{"compound": "O interstitial in low-density amorphous InGaZnO4 (5.24 g/cm³)", "system": "at a site where it rests at charge 0 as a peroxide ion, with O bonded to Ga at 1.93 Å, Zn at 2.25 Å, In at 2.48 Å, and O bonded to Zn at 2.11 Å, In at 2.15 Å, Zn at 2.38 Å, Fermi level at the conduction band minimum, against ½O2", "method": "HSE06", "remark": "a learned potential made the glass; not checked against measurements, and a related check on crystals missed; a single hole may be bound too weakly; one site in one model; a lower form of another sort isn't counted", "defect formation energy, q = -1 [eV]": -0.09}
{"compound": "H adatom on Mo(321) precovered with 9.0 C atoms per nm²", "system": "1.11 nm² cell", "method": "optB88-vdW//rev-vdW-DF2", "remark": "the same calculation in rev-vdW-DF2 missed its lab check on clean surfaces; the surface itself rearranges; the search may have missed a lower arrangement of the layer; may include a further rebuilding of the surface", "ΔEf (vs. H2(g)) [eV]": -0.56, "E_ads − E_ads(clean surface), positive if weaker [eV]": 0.19}
{"compound": "RuOCp adsorbed on Ru(10-11)", "method": "rev-vdW-DF2", "remark": "this method missed its lab check", "E_f (vs. Ru(s), CH4(g), H2O(g), H2(g)) [eV]": 4.12}
{"compound": "Rh adatom on I/Rh(111) at a precoverage of 4.0 I per nm²", "system": "1.01 nm² cell", "method": "r²SCAN+rVV10//rev-vdW-DF2", "remark": "the same calculation in rev-vdW-DF2 missed its lab check on clean surfaces; the slab's lower magnetic state isn't used", "ΔEf (reference: Rh(s)) [eV]": 1.28, "E_ads − E_ads(clean surface), positive if weaker [eV]": -0.34}
{"compound": "CH3C(O)CHCCHCH(ads) on Ir(111)", "method": "r²SCAN+rVV10//rev-vdW-DF2", "remark": "the same calculation in rev-vdW-DF2 missed its lab check", "formation energy taking CH4(g), H2O(g) and H2(g) as reference states [eV]": 5.41}
{"compound": "Al(C2H5)Cl* on Al/Rh-terminated RhAl(110)", "method": "optB88-vdW//rev-vdW-DF2", "remark": "the same calculation in rev-vdW-DF2 missed its lab check", "E_f (vs. Al(s), CH4(g), HCl(g), H2(g)) [eV]": -1.66}